According to r2SCAN+rVV10, BBa3O3Sb (No. 194) has an energy separation between the two highest valence bands of 0.10 eV. At the r2SCAN+rVV10 shifted to the HSE06 gap level, CuH4NSe4W (No. 1) shows a computed absorption edge offset above E_g of 0.47 eV, an energy at which direct absorption first reaches 10 per micrometre of 2.31 eV, a direct absorption coefficient at 589 nm of 0.00 per μm and a η_max of an ideal 0.5 μm thick solar cell (direct transitions only) of 13.5 %. According to r2SCAN+U, spinel Co2O4Si has a mean Bader effective charge Q_B of Co of 1.41 e, a mean Bader effective charge Q_B of Si of 3.30 e and a mean Bader effective charge Q_B of O of -1.53 e. According to r2SCAN, B2IrPd3 (No. 6) has a volume-specific absorption cross-section σ_abs/V of a small sphere in H₂O (400–700 nm) of 18 μm²/μm³ and a volume-specific absorption cross-section σ_abs/V of a small sphere in H₂O (700–1350 nm) of 6.2 μm²/μm³. At the r2SCAN + SOC level, BaCl8HfLi2 (No. 12) shows a r²SCAN bandgap including SOC of 3.87 eV. According to r2SCAN, CNZr4 (No. 109) (remark: metallic, and in good metals electrons carry most of the heat) has a Pugh ratio (K/G) of 1.81, a longitudinal wave velocity of 6.77 km/s, a sound velocity v_T (shear mode) of 3.81 km/s, an average sound velocity of 4.24 km/s, a θ_D of 495 K and a κ_min of 1.2 W/(m·K). At the r2SCAN+rVV10 shifted to the HSE06 gap level, K4MgBr6 (R-3c) shows a long-wavelength index of refraction of 1.69, a clamped-ion dielectric permittivity ε(∞) of 2.85, an index of refraction at 589 nm of 1.71, a static electronic birefringence of 0.004, a birefringence value (Δn) at λ = 589 nm of 0.004 and a ν_d of 37. According to r2SCAN, Ag3MgSn (No. 63) has an electric field gradient (EFG) V_zz at magnesium nuclei of 0.08 ×10²¹ V/m², an asymmetry parameter of the electric field gradient at Mg of 0.61, a modulus of the magnesium nuclear quadrupole coupling e²Qq/h of 0.373 MHz, a highest nuclear quadrupole resonance frequency of magnesium of 0.105 MHz, an electric field gradient (EFG) V_zz at tin nuclei of 7.15 ×10²¹ V/m² and an asymmetry parameter of the electric field gradient at Sn of 0.04.